Simulation summary

Compound  Symmetry  Theory  Remark  ΔH_mix relative to Ga2Te5 (Cmc21) and In2Te5 (Cmc21) [meV/atom]
In3GaTe10  Cm  rev-vdW-DF2  -  2.541
InGa3Te10  Cm  HSE06+D3  -  3.778
InGaTe5  Cmc21  BEEF-vdW  doubtful: it includes the strain energy of another functional's geometry  3.618